adsorbate-free Al(111) surface, ordered monolayer of the thiol C18H38S (R-SH → RS* + ½ H2, R = octadecyl), areal density 4.15 nm⁻², 2-molecule supercell / BEEF-vdW on rev-vdW-DF2 geometries (remark: not checked against measurements; a thicker slab binds a little more weakly) / average reaction energy per adsorbate (uncoated surface and gas as reference, negative = favourable) -2.17 eV
clean TiO2 anatase (101), ordered monolayer of the thiol C7H8S (R-SH → RS* + H*, R = benzyl, H* on a surface anion), areal density 5.17 nm⁻², 2-molecule supercell / r2SCAN+rVV10 on rev-vdW-DF2 geometries (remark: not checked against measurements; protons moved, so the layer isn't quite the equation's product) / average reaction energy per adsorbate (uncoated surface and gas as reference, negative = favourable) -1.10 eV
bare WC(0001), ending in W, ordered monolayer of the carboxylic acid C5H10O2 (R-COOH → RCOO* + ½ H2, R = butyl), 4.55 molecules per nm², 1 per cell / BEEF-vdW on rev-vdW-DF2 geometries (remark: not checked against measurements; a carboxylate has bent over, and binds through its carbon too) / average reaction energy per adsorbate (uncoated surface and gas as reference, negative = favourable) -1.57 eV
adsorbate-free Cu(100) surface, ordered monolayer of the carboxylic acid C7HF5O2 (R-COOH → RCOO* + ½ H2, R = pentafluorophenyl), areal density 3.16 nm⁻², 2-molecule supercell / rev-vdW-DF2 (remark: not checked against measurements) / average reaction energy per adsorbate (uncoated surface and gas as reference, negative = favourable) -1.37 eV / area-normalized reaction energy with respect to the uncoated substrate and the vapor (negative values favorable) -4.3 eV/nm² / Φ_bare 4.80 eV
pristine (10-10) face of AlN, ordered monolayer of the carboxylic acid C13H10O2 (R-COOH → RCOO* + H*, R = biphenyl-4-yl, H* on a surface anion), areal density 3.24 nm⁻², 1-molecule supercell / rev-vdW-DF2 (remark: not checked against measurements) / average reaction energy per adsorbate (uncoated surface and gas as reference, negative = favourable) -5.23 eV / area-normalized reaction energy with respect to the uncoated substrate and the vapor (negative values favorable) -16.9 eV/nm²
pristine (10-10) face of GaN, ordered monolayer of the sulfonic acid C18H38O3S (R-SO3H → RSO3* + H*, R = octadecyl, H* on a surface anion), areal density 4.06 nm⁻², 2-molecule supercell / rev-vdW-DF2 (remark: not checked against measurements) / average reaction energy per adsorbate (uncoated surface and gas as reference, negative = favourable) -4.89 eV / area-normalized reaction energy with respect to the uncoated substrate and the vapor (negative values favorable) -19.8 eV/nm²
OH-saturated 4H-SiC(0001), each outermost Si carrying one OH, ordered monolayer of the aminosilane C11H19NSi (O-H* + R-SiMe2(NMe2) → O-SiMe2R* + HNMe2, R = benzyl), areal density 3.05 nm⁻², 2-molecule supercell / BEEF-vdW on rev-vdW-DF2 geometries (remark: not checked against measurements; on the hexagonally stacked one of this polytype's two terraces) / average reaction energy per adsorbate (uncoated surface and gas as reference, negative = favourable) -0.17 eV
adsorbate-free Co(0001) surface, ordered monolayer of the thiol C12H10S (R-SH → RS* + ½ H2, R = biphenyl-4-yl), areal density 3.81 nm⁻², 2-molecule supercell / BEEF-vdW on rev-vdW-DF2 geometries (remark: not checked against measurements) / average reaction energy per adsorbate (uncoated surface and gas as reference, negative = favourable) -1.70 eV / Φ_bare 5.14 eV
adsorbate-free Nb(110) surface, ordered monolayer of the carboxylic acid C9H18O2 (R-COOH → RCOO* + ½ H2, R = octyl), areal density 5.21 nm⁻², 2-molecule supercell / BEEF-vdW on rev-vdW-DF2 geometries (remark: not checked against measurements; a carboxylate has bent over, and binds through its carbon too) / average reaction energy per adsorbate (uncoated surface and gas as reference, negative = favourable) -2.96 eV
uncoated rutile-phase GeO2(110), ordered monolayer of the amine C10H6F17N (R-NH2 → RNH2*, R = 1H,1H,2H,2H-perfluorodecyl), areal density 2.24 nm⁻², 2-molecule supercell / rev-vdW-DF2 (remark: not checked against measurements; sensitive to the slab's thickness) / average reaction energy per adsorbate (uncoated surface and gas as reference, negative = favourable) -2.49 eV / area-normalized reaction energy with respect to the uncoated substrate and the vapor (negative values favorable) -5.6 eV/nm²
adsorbate-free Rh(111) surface, ordered monolayer of the sulfonic acid C18H38O3S (R-SO3H → RSO3* + ½ H2, R = octadecyl), areal density 3.22 nm⁻², 1-molecule supercell / r2SCAN+rVV10 on rev-vdW-DF2 geometries (remark: not checked against measurements) / average reaction energy per adsorbate (uncoated surface and gas as reference, negative = favourable) -2.76 eV / Φ_bare 5.25 eV
bare (001)-oriented monoclinic HfO2 surface, ordered monolayer of the carboxylic acid C13H23F3O2 (R-COOH → RCOO* + H*, R = 12,12,12-trifluorododecyl, H* on a surface anion), areal density 2.53 nm⁻², 2-molecule supercell / BEEF-vdW on rev-vdW-DF2 geometries (remark: not checked against measurements; the surface may rebuild to a lower form; includes a rearrangement of the surface) / average reaction energy per adsorbate (uncoated surface and gas as reference, negative = favourable) -2.87 eV
adsorbate-free Mo(110) surface, ordered monolayer of C6H6O (R-OH → RO* + ½ H2, R = phenyl), areal density 4.09 nm⁻², 2-molecule supercell / r2SCAN+rVV10 on rev-vdW-DF2 geometries (remark: not checked against measurements; a ring has leant over, and binds through its carbons) / average reaction energy per adsorbate (uncoated surface and gas as reference, negative = favourable) -2.27 eV
clean wz-ZnO(10-10) surface, ordered monolayer of the carboxylic acid C8H8O2 (R-COOH → RCOO* + H*, R = benzyl, H* on a surface anion), areal density 3.98 nm⁻², 2-molecule supercell / optB88-vdW on rev-vdW-DF2 geometries (remark: not checked against measurements) / average reaction energy per adsorbate (uncoated surface and gas as reference, negative = favourable) -2.77 eV
adsorbate-free Ni(111) surface, ordered monolayer of the thiol C18H38S (R-SH → RS* + ½ H2, R = octadecyl), areal density 3.85 nm⁻², 1-molecule supercell / optB88-vdW on rev-vdW-DF2 geometries (remark: not checked against measurements) / average reaction energy per adsorbate (uncoated surface and gas as reference, negative = favourable) -3.62 eV
pristine (110) face of NiAl, ordered monolayer of the carboxylic acid C19H38O2 (R-COOH → RCOO* + ½ H2, R = octadecyl), areal density 4.33 nm⁻², 1-molecule supercell / BEEF-vdW on rev-vdW-DF2 geometries (remark: not checked against measurements) / average reaction energy per adsorbate (uncoated surface and gas as reference, negative = favourable) -2.57 eV / Φ_bare 4.90 eV